{"formula": "PdPtBrCl3", "case": "2D sheet", "xc": "DFT-HSE06", "remark": "doubtful: it includes the strain energy of another functional's geometry", "alloy formation energy referenced to the corresponding PdPtCl4 and PdPtBr4 sheets [meV atom⁻¹]": -2.122}
{"formula": "PdPtBr2Cl2", "case": "2D sheet", "xc": "DFT-HSE06", "remark": "doubtful: it includes the strain energy of another functional's geometry", "alloy formation energy referenced to the corresponding PdPtCl4 and PdPtBr4 sheets [meV atom⁻¹]": -1.005}